Simulation summary

1. polar orthorhombic (Pca21) HfO2 with Ca on 3.12% of the cation sites and compensating vacancies on 1.56% of the O sites, (111) film at +2% biaxial strain, one quasi-random Hf31CaO63 cell, single domain, axis 1 the long one and 3 along the polarization as counted from fluorite: DFT (r2SCAN) (remark: not checked against measurements) d33,eff of a clamped film along the film normal -0.93 pm/V